Relaxed structures from a DFT study of HfCp(NMe2)3 adsorbed on AlN(0001), with NH2 on three in four of the top Al atoms and NH3 on the rest

They can include metastable forms and reference structures, such as a clean host or a free molecule. Learned potentials proposed many of the starting structures, and made any amorphous part.

A slab (Al48C11H59HfN63), relaxed in r2SCAN+rVV10 with the first 57 atoms held:
182
Lattice="10.7517 0 0 -5.3759 9.3113 0 0 0 36" pbc="T T F"
H 1.787 0.009 5
H -0.886 1.552 5
H 1.786 3.095 5
H 7.163 3.113 5
H 4.49 4.656 5
H 1.787 6.216 5
H 7.163 6.199 5
H -0.885 7.759 5
H 1.787 9.303 5
N 7.169 0.002 6.022
N 4.48 1.552 6.023
N 9.854 1.552 6.022
N 1.793 3.106 6.022
N 7.169 3.103 6.022
N -0.896 4.656 6.023
N 4.478 4.656 6.022
N -3.583 6.209 6.023
N 1.793 6.206 6.022
N -0.897 7.76 6.023
N 4.48 7.759 6.023
N -3.583 9.31 6.023
Al 3.621 0.063 6.587
Al 0.896 1.552 6.617
Al 6.199 1.552 6.587
Al 3.62 3.041 6.587
Al -1.755 3.167 6.587
Al 0.823 4.656 6.587
Al 6.272 4.656 6.617
Al -1.755 6.144 6.587
Al 3.62 6.271 6.587
Al 0.896 7.76 6.617
Al 6.199 7.759 6.587
Al 3.621 9.248 6.587
N 3.584 0 8.482
N 8.96 0 8.482
N 0.896 1.552 8.482
N 6.272 1.552 8.482
N -1.792 3.104 8.482
N 3.584 3.104 8.482
N 0.896 4.656 8.482
N 6.272 4.656 8.482
N -1.792 6.207 8.482
N 3.584 6.207 8.482
N -4.48 7.759 8.482
N 0.896 7.759 8.482
Al 1.792 0 9.07
Al 7.168 0 9.07
Al -0.896 1.552 9.07
Al 4.48 1.552 9.07
Al 1.792 3.104 9.07
Al 7.168 3.104 9.07
Al -0.896 4.656 9.07
Al 4.48 4.656 9.07
Al -3.584 6.207 9.07
Al 1.792 6.207 9.07
Al -0.896 7.759 9.07
Al 4.48 7.759 9.07
N 1.791 0.007 10.945
N 7.163 6.203 10.945
N -0.889 7.757 10.946
N -0.893 1.549 10.951
N 4.481 1.554 10.958
N 1.787 3.103 10.951
N 7.168 3.107 10.951
N -0.894 4.655 10.959
N 4.483 4.651 10.952
N 1.794 6.212 10.951
N 4.478 7.759 10.957
N 1.787 9.31 10.952
Al 8.952 0.003 11.565
Al 0.895 1.554 11.581
Al 6.277 1.555 11.569
Al 3.576 3.106 11.568
Al 8.96 3.097 11.565
Al 0.904 4.661 11.568
Al 6.272 4.654 11.581
Al -1.798 6.212 11.554
Al 3.585 6.199 11.566
Al -4.474 7.763 11.552
Al 0.898 7.759 11.584
Al -1.792 9.305 11.552
N -1.784 3.095 13.449
N -1.806 6.212 13.43
N -4.471 7.769 13.426
N -1.789 9.299 13.426
N 3.57 9.307 13.448
N 0.894 1.554 13.46
N 6.275 1.564 13.455
N 3.564 3.098 13.454
N 0.903 4.674 13.454
N 6.273 4.655 13.459
N 3.597 6.193 13.451
N 0.898 7.758 13.464
Al 4.474 1.542 13.976
Al -0.899 4.663 13.965
Al 4.488 7.759 13.966
Al 1.802 0.005 14.061
Al 7.155 0.004 14.093
Al 9.855 1.536 14.083
Al 1.768 3.108 14.089
Al 7.18 3.114 14.09
Al 4.489 4.632 14.078
Al 1.811 6.224 14.089
Al 7.157 6.215 14.063
Al -0.899 7.751 14.063
N 1.881 0.112 15.918
N 7.015 0.059 15.938
N 9.901 1.391 15.927
N 4.419 1.46 15.904
N 1.581 3.162 15.935
N 7.298 3.232 15.934
N 4.535 4.441 15.919
N -0.937 4.753 15.895
N 7.03 6.243 15.926
N 1.956 6.359 15.933
N -0.83 7.637 15.92
N 4.579 7.759 15.896
H 1.022 0.553 16.242
H 5.202 0.879 16.227
H 3.514 1.022 16.184
H -1.839 4.373 16.21
H -0.857 5.762 16.153
H 5.419 7.199 16.163
H 0.003 8.145 16.219
H 4.685 8.734 16.205
H 4.512 2.406 16.283
H -0.166 4.197 16.273
H 7.06 5.278 16.252
H 3.712 7.361 16.267
H 7.175 0.929 16.424
H 9.072 1.142 16.445
H -0.324 2.105 16.415
H 7.946 2.647 16.44
H 1.78 4.04 16.393
H 3.669 4.172 16.365
H 2.601 5.746 16.412
H -2.936 6.679 16.394
H -1.575 8.075 16.45
H -3.463 8.539 16.409
H 1.931 2.408 16.514
H 6.433 3.33 16.451
H 5.02 5.103 16.51
H 1.134 6.489 16.51
H 2 8.594 16.478
H -1.495 6.313 18.183
H -4.683 8.146 18.337
H 0.446 1.496 18.427
H 5.185 2.881 18.352
H 3.141 3.943 18.375
H 0.396 7.793 18.656
H -3.083 6.642 18.886
C -2.014 6.646 19.092
H 5.473 1.373 19.224
C -4.704 8.75 19.232
C 0.537 0.843 19.282
C 4.942 2.326 19.271
H 1.756 3.304 19.271
C 2.84 3.414 19.292
N 3.507 2.136 19.405
N -1.546 7.953 19.507
C -0.096 7.911 19.634
H -1.813 5.888 19.869
H 5.36 2.902 20.112
H 3.096 4.085 20.13
H 0.291 8.816 20.108
Hf 2.865 0.332 20.174
H 0.217 7.063 20.263
C 0.579 1.238 20.642
C -4.58 8.273 20.562
H 6.308 7.244 20.857
H 0.516 2.25 21.016
C 0.735 0.074 21.433
N 3.834 0.486 21.969
H 3.824 2.582 22.056
H -1.425 7.722 22.261
H 0.809 0.044 22.51
C 3.982 1.721 22.708
C -1.319 8.652 22.825
H 4.989 1.805 23.145
H -0.307 8.67 23.258
H 3.266 1.793 23.544
H -2.027 8.619 23.67

A slab (Al48C11H59HfN63), relaxed in r2SCAN+rVV10 with the first 57 atoms held:
182
Lattice="10.7517 0 0 -5.3759 9.3113 0 0 0 36" pbc="T T F"
H 1.787 0.009 5
H -0.886 1.552 5
H 1.786 3.095 5
H 7.163 3.113 5
H 4.49 4.656 5
H 1.787 6.216 5
H 7.163 6.199 5
H -0.885 7.759 5
H 1.787 9.303 5
N 7.169 0.002 6.022
N 4.48 1.552 6.023
N 9.854 1.552 6.022
N 1.793 3.106 6.022
N 7.169 3.103 6.022
N -0.896 4.656 6.023
N 4.478 4.656 6.022
N -3.583 6.209 6.023
N 1.793 6.206 6.022
N -0.897 7.76 6.023
N 4.48 7.759 6.023
N -3.583 9.31 6.023
Al 3.621 0.063 6.587
Al 0.896 1.552 6.617
Al 6.199 1.552 6.587
Al 3.62 3.041 6.587
Al -1.755 3.167 6.587
Al 0.823 4.656 6.587
Al 6.272 4.656 6.617
Al -1.755 6.144 6.587
Al 3.62 6.271 6.587
Al 0.896 7.76 6.617
Al 6.199 7.759 6.587
Al 3.621 9.248 6.587
N 3.584 0 8.482
N 8.96 0 8.482
N 0.896 1.552 8.482
N 6.272 1.552 8.482
N -1.792 3.104 8.482
N 3.584 3.104 8.482
N 0.896 4.656 8.482
N 6.272 4.656 8.482
N -1.792 6.207 8.482
N 3.584 6.207 8.482
N -4.48 7.759 8.482
N 0.896 7.759 8.482
Al 1.792 0 9.07
Al 7.168 0 9.07
Al -0.896 1.552 9.07
Al 4.48 1.552 9.07
Al 1.792 3.104 9.07
Al 7.168 3.104 9.07
Al -0.896 4.656 9.07
Al 4.48 4.656 9.07
Al -3.584 6.207 9.07
Al 1.792 6.207 9.07
Al -0.896 7.759 9.07
Al 4.48 7.759 9.07
N 1.791 0.005 10.947
N -0.89 1.552 10.947
N 7.164 3.109 10.948
N 7.164 6.203 10.947
N -0.89 7.758 10.948
N 1.789 9.306 10.947
N 4.479 1.553 10.957
N 1.79 3.103 10.954
N -0.894 4.656 10.957
N 4.483 4.654 10.954
N 1.792 6.21 10.954
N 4.479 7.757 10.957
Al 8.957 0.005 11.556
Al 0.897 1.553 11.58
Al 6.278 1.552 11.557
Al 3.581 3.107 11.57
Al 8.957 3.099 11.556
Al 0.901 4.658 11.571
Al 6.27 4.657 11.584
Al -1.797 6.212 11.558
Al 3.582 6.201 11.571
Al -4.473 7.761 11.558
Al 0.897 7.757 11.583
Al -1.792 9.305 11.558
N 8.957 0.007 13.432
N 6.279 1.55 13.434
N 8.955 3.098 13.432
N -1.803 6.212 13.436
N -4.472 7.766 13.436
N -1.789 9.301 13.437
N 0.898 1.554 13.459
N 3.579 3.101 13.459
N 0.896 4.662 13.46
N 6.269 4.658 13.465
N 3.589 6.202 13.46
N 0.899 7.755 13.464
Al 4.488 1.542 13.977
Al -0.909 4.654 13.973
Al 4.483 7.769 13.971
Al 1.798 0.008 14.067
Al 7.169 0.002 14.074
Al 9.854 1.552 14.069
Al 1.782 3.103 14.087
Al 7.169 3.102 14.073
Al 4.484 4.646 14.094
Al 1.799 6.214 14.096
Al 7.158 6.21 14.073
Al -0.891 7.75 14.069
N 7.105 0.003 15.935
N 1.877 0.067 15.929
N -0.87 1.507 15.931
N 4.522 1.457 15.913
N 1.655 3.144 15.93
N 7.2 3.155 15.934
N 4.513 4.517 15.941
N -1.003 4.667 15.909
N 1.893 6.3 15.943
N 7.069 6.256 15.938
N -0.875 7.64 15.929
N 4.533 7.847 15.905
H 5.367 0.92 16.192
H 3.66 0.98 16.228
H -0.067 2.068 16.225
H 6.317 3.573 16.233
H -1.889 4.205 16.192
H -0.975 5.653 16.224
H 5.374 7.343 16.232
H 1.809 8.343 16.24
H 4.574 8.847 16.175
H 1.105 0.581 16.339
H 4.581 2.398 16.306
H -0.214 4.141 16.29
H 7.005 5.327 16.341
H 3.688 7.433 16.302
H -0.055 8.075 16.339
H -3.58 8.455 16.343
H 7.885 0.459 16.395
H 9.095 1.972 16.37
H 7.194 2.248 16.386
H 1.772 4.043 16.377
H 3.679 4.173 16.395
H 2.606 5.763 16.417
H -2.841 6.636 16.361
H -1.644 8.139 16.362
H 2.019 2.424 16.54
H 4.945 5.213 16.534
H 1.073 6.354 16.531
H 10.303 0.425 18.191
H 0.427 3.601 18.343
H -2.181 9.144 18.281
H -4.137 7.645 18.436
H 2.814 3.601 18.547
H 4.869 0.197 18.711
H -1.149 7.88 18.981
C -1.404 8.951 19.028
C 5.104 9.156 19.088
C 6 8.069 19.218
H -0.577 2.641 19.44
C 0.336 3.233 19.376
C 2.7 3.262 19.591
N 1.499 2.462 19.76
H 3.59 2.691 19.86
H 0.209 4.118 20.02
H 2.672 4.17 20.213
N 3.537 0.051 20.346
C 9.872 0.061 20.347
H 9.142 0.821 20.581
C 5.946 7.616 20.561
Hf 1.602 0.62 20.654
H 5.477 0.517 21.032
H 6.522 6.801 20.974
C 5.015 8.42 21.256
C -0.771 9.218 21.312
H -0.42 8.177 21.383
H 4.273 0.227 22.3
H 4.754 8.335 22.299
H 1.554 3.211 22.385
N 1.695 1.134 22.621
C 1.598 2.466 23.18
H -3.517 8.441 23.242
C 1.752 0.133 23.664
H 0.699 2.58 23.806
H 2.464 2.696 23.819
H 0.849 0.14 24.296
H 2.613 0.297 24.329
